DFT results

Calculations on Bi6ZrO12 (No. 148) with r2SCAN+rVV10 yield a ρ of 8.90 g/cc, a signed distance to the hull of all other phases (positive above) of 89 meV per atom, a cohesive energy (E_coh) of 4.48 eV atom⁻¹ and a total DOS at the Fermi energy of 0.37 per eV per atom.
Calculations on Sc5S7 (No. 12) with r²SCAN yield a principal plasma energy ratio ħω_p,mid/ħω_p,max of 0.44, a solar-weighted absorptance of a planar surface of 74 %, a visible light transmittance of a film 10 nm thick of 80 %, a quasi-static Q_LSPR (−ε1/ε2) at 633 nm of 0.00, a power reflection coefficient at 633 nm of 20 % and a reflectance contrast between polarisations at 633 nm of 5 points.
Calculations on AgCuIn2Te2S2 (No. 5) with r2SCAN+rVV10 yield a bulk modulus B0 of 57 GPa.
Calculations on MoOF3 (Cmcm) with HSE06 (remark: without spin-orbit coupling) yield a smallest HSE06 direct gap between the first and second conduction bands near the band edge (up to 5 eV) of 0.31 eV.
With r2SCAN+rVV10, we obtain for BaSn2Bi (P4/mmm) a ρ of 7.76 g/cc, a signed distance to the hull of all other phases (positive above) of 125 meV per atom, a cohesive energy (E_coh) of 3.38 eV atom⁻¹ and a total DOS at the Fermi energy of 0.63 per eV per atom.
With phonons at Γ and the response to a field (r2SCAN+D4), we obtain for As2Te2Se (R-3m) (temperature: 900, carriers: electrons, doping: 19) a total (electronic + ionic) dielectric constant passed to AMSET of 223.7 and an effective polar optical phonon energy of 22 meV.
With r²SCAN, we obtain for quadruple perovskite LaMn3Cr4O12 a ρ of 5.79 g/cc, a signed distance to the hull of all other phases (positive above) of -8 meV per atom and a cohesive energy (E_coh) of 5.60 eV atom⁻¹.
With revTPSS, we obtain for Cu5Zn2Ge (I4/mmm) a ρ of 8.90 g/cc and a total DOS at the Fermi energy of 0.26 per eV per atom.
With GGA-PBEsol, we obtain for the (113) face of VPd6Al (No. 123) a surface formation energy of 1.95 J/m2.
With r²SCAN, we obtain for SiNCl (No. 29) a modulus of rigidity (G) of 24 GPa and an elastic modulus of 56 GPa.
Calculations on the (041) face of Sc2ZnN (No. 63) with r²SCAN yield a surface formation energy of 1.75 J/m2.
With Eliashberg theory (on r2SCAN's linear response, with PBEsol's spin-orbit correction), we obtain for Sc4SbTe4 (No. 87) (spin-orbit: if heavy) a superconducting Tc within the isotropic approximation to Eliashberg theory of 0.0 K, a superconducting transition temperature from anisotropic Eliashberg theory in r2SCAN, including any correction for spin-orbit coupling of 0.0 K, a λ of 0.22, a r2SCAN logarithmically averaged phonon energy ħω_log, with the spin-orbit coupling correction if any of 15.6 meV, a Sommerfeld coefficient γ (r2SCAN, SOC-corrected where applicable) of 8.89 mJ/(mol K²) and a product λ⟨ω²⟩ of EPC constant and mean square phonon frequency in r2SCAN, with any SOC correction of 77 meV².
Calculations on Rb2HgSnTe4 (No. 121) (temperature: 600, bands: hse06, carriers: electrons, doping: 19) with strained cells' stresses (r2SCAN) yield a longitudinal elastic constant supplied to AMSET of 30 GPa.
Calculations on BaSrGdBiO6 (No. 2) with r²SCAN (remark: without scattering by spins) yield a r2SCAN-BTE κl ∥ a at 300 K of 2.01 W/mK, a lattice thermal cond. κ_latt ∥ b (T = 300 K, r2SCAN, Boltzmann eq.) of 2.01 W/mK, a r2SCAN BTE lattice thermal conductivity along c at 300 K of 1.94 W/mK, an average lattice thermal conductivity κL at 300 K without isotope scattering (Boltzmann transport equation, r2SCAN) of 1.99 W/mK and a r2SCAN-BTE phonon thermal conductivity at 300 K, maximised over all directions of 2.14 W/mK.
Calculations on KDyTe2 (No. 166) with r²SCAN (remark: 4f moments left out) yield a net spin moment of 0.00 μB per atom.
Calculations on FeGa2Se4 (No. 164) with Boltzmann equation in r2SCAN+rVV10 yield a relative coherence contribution to the lattice thermal conductivity at 300 K (BTE, r2SCAN) of 2.78 % and a r2SCAN+vdW average phonon linewidth-to-frequency ratio at 300 K of 2.3 %.